Simulation summary

crystal; symmetry; system; theory; remark; result
CoFe3; Immm; (010) biaxial strain, ε = +1.5%; r2SCAN; -; "longest Fe–neighbour distance in the first coordination sphere 2.537 Å; out-of-plane strain normal to (010) -0.981 %"
NiFe13; Amm2; (100) biaxial strain, ε = -0.75%; PBEsol; doubtful; "longest Fe–neighbour distance in the first coordination sphere 2.471 Å; out-of-plane strain normal to (100) 0.310 %"
Fe4Si3Ge3; C222; -1.5% uniaxial strain along [001]; r2SCAN; -; "longest Fe–neighbour distance in the first coordination sphere 2.938 Å; average strain perpendicular to the loading direction 0.359 %"
Ga4Fe5Mn; P4/mmm; -; PBEsol; doubtful; longest Fe–neighbour distance in the first coordination sphere 2.932 Å